Calculated properties

a-InGaZnO<sub>4</sub> cooled at a rate of 3 × 10¹² K/s, O atom (bonded to 2 In and 1 Zn at 2.06 to 2.11 Å), quenched structure 1, no defects | LAK on r2SCAN geometries (remark: such values missed their lab check; a learned potential made the glass) | C_Q(¹⁷O): 5.31 MHz